Computed values

Formula, Theory, Remark, Thermochemical reaction threshold ΔE(0 K) [eV]
the gas-phase dissociative electron attachment e⁻ + ZrCl3(NEtMe) → ZrCl2(NEtMe) + Cl⁻, r²SCAN-D4//ωB97X-D3(BJ), not checked against measurements, 1.47